Calculated properties

Mo self-diffusion along the Σ5 (210)[001] symmetric tilt grain boundary in bcc Mo
functional: RPBE
remark: the same calculation in r2SCAN missed its lab check
formation energy of a Mo vacancy, E_f^vac: 0.51 eV

Mo self-diffusion along the coincidence interface of Mo(110) with N-terminated WC-type TaN(0001), matched at 15:14 surface cells, rotated by 0.4°, TaN strained by 1.4% and -0.7%
functional: GGA-PBEsol
remark: the same calculation in r2SCAN missed its lab check; an idealized interface
formation energy of a Mo vacancy, E_f^vac: 2.09 eV
energy required to form a Mo self-interstitial: 2.15 eV

Mo self-diffusion along the coincidence interface of Mo(001) with TiN(001), matched at 8:9 surface cells, rotated by 45°, TiN strained by -0.7% and -0.7%
functional: RPBE
remark: the same calculation in r2SCAN missed its lab check; an idealized interface
formation energy of a Mo vacancy, E_f^vac: 0.38 eV
energy required to form a Mo self-interstitial: 1.73 eV